{"compound": "(110)-oriented silicon with hydrogen surface termination outside the reaction site", "system": "gain peak (mostly the Si-H stretch of SiH bonded to three Si) in the infrared difference spectrum (after less before, reacting groups only, field normal to the surface, 20 cm-1 line width) of the step SiH2Cl2(g) → SiH2Cl* + Cl* (at two bonded surface atoms (bare Si and bare Si)), 1.3 nm² cell", "method": "r²SCAN+rVV10", "remark": "the product may have lower forms", "vibrational frequency in the harmonic approximation [cm^-1]": 2178}
{"compound": "beta-Si3N4", "space_group": "P6_3/m, hexagonal", "system": "P_Si, charge -1, Cs symmetry, local vibrational mode: the only one found about its light atoms, mostly of atoms other than the defect's P, in a phonon gap", "method": "HSE06 at r²SCAN's lattice", "remark": "its lab check passed, but had no case like this; further local modes may be missing; may lie within the host's longitudinal optical band", "vibrational frequency in the harmonic approximation [cm^-1]": 784}
{"compound": "sapphire (Al2O3)", "system": "Zr_Al-H_i pair, charge -1, C3 symmetry, local vibrational mode: the highest of 2, mainly a stretch of Zr-H", "method": "DFT-r2SCAN", "vibrational frequency in the harmonic approximation [cm^-1]": 2318, "harmonic vibrational frequency of the deuterated defect (H → D) [cm^-1]": 1651}
{"compound": "hydroxyl-terminated monoclinic HfO2(-111) with 2.3 terminal and 2.3 bridged OH per nm²", "system": "band of the antisymmetric deformation of CH3 bonded to C (2 modes per cell) at the reacting site after the step OH* + EtSH → SEt* + H2O, 1.3 nm² cell", "method": "rev-vdW-DF2", "remark": "such values missed their lab check in r2SCAN+rVV10; the product may have lower forms", "intensity-weighted mean harmonic frequency [cm^-1]": 1427}